First-principles data

Rb2TeO4 (I4/mmm) was studied in PBEsol, where its low-frequency dielectric constant equals 14.9.
Within PBEsol, Zr2Pt2GaBi (I-42d) (remark: doubtful) is found to have a low-frequency dielectric constant of 23.5.
Within PBEsol, scheelite-type KTcO4 (I41/a) (+1.6% biaxial strain in the (001) plane) is found to have a low-frequency dielectric constant of 6.0.
MgGaInS4 (R3m) was studied in PBEsol (remark: doubtful), where its low-frequency dielectric constant equals 15.4.
Within PBEsol, BiAgF4 (Pmn2_1) is found to have a low-frequency dielectric constant of 28.8.
In2Sc3AlN6 (Pm) was studied in PBEsol, where its low-frequency dielectric constant equals 43.6.
Al5As4Sb (I-4) was studied in PBEsol, where its low-frequency dielectric constant equals 12.1.
AlBa2SbO6 (Fm-3m) (on the lattice of Sr2AlSbO6) was studied in PBEsol, where its low-frequency dielectric constant equals 13.8.
Within PBEsol, WAgLiO4 (I-4) is found to have a low-frequency dielectric constant of 6.0.
SnCs2F6 (Fm-3m) was studied in PBEsol, where its low-frequency dielectric constant equals 7.2.
TlRhNbLi (F-43m) was studied in PBEsol (remark: doubtful), where its low-frequency dielectric constant equals 41.1.
GaScN2 (P3m1) (at 1.5 GPa) was studied in PBEsol, where its low-frequency dielectric constant equals 12.8.
Within PBEsol, ScPO4 (Cmcm) is found to have a low-frequency dielectric constant of 12.0.
Within PBEsol, Li3PSe4 (I-42m) is found to have a low-frequency dielectric constant of 8.1.
Cd2Cu2Ba2Te5 (C2/m) was studied in PBEsol (remark: doubtful), where its low-frequency dielectric constant equals 20.1.
ZnCdMg2O4 (Pm) (-0.8% uniaxial strain along [100]) was studied in PBEsol, where its low-frequency dielectric constant equals 7.9.
Within PBEsol, Rb2SiF6 (Fm-3m) (on the lattice of Cs2SiF6) is found to have a low-frequency dielectric constant of 11.5.
vacancy-ordered double perovskite HfCs2Br6 was studied in PBEsol, where its low-frequency dielectric constant equals 7.2.
GaCd2NaO4 (I-42m) was studied in PBEsol (remark: doubtful), where its low-frequency dielectric constant equals 9.2.
Within PBEsol, TaLaPb2O6 (R-3) is found to have a low-frequency dielectric constant of 121.4.
GaCaAsO (P6_3mc) was studied in PBEsol, where its low-frequency dielectric constant equals 14.5.
PbHfSr2O6 (R3) was studied in PBEsol, where its low-frequency dielectric constant equals 48.0.
TlNa2Br3 (Immm) was studied in PBEsol, where its low-frequency dielectric constant equals 12.0.
Zn2Be2S3Se (P3m1) was studied in PBEsol, where its low-frequency dielectric constant equals 8.6.